Task: estimate the vdW-DF-cx result for tetragonal Sr₂RhZnN (P4/mmm).
Answer: N(E) within ~0.2 eV of EF 0.432 states/eV per atom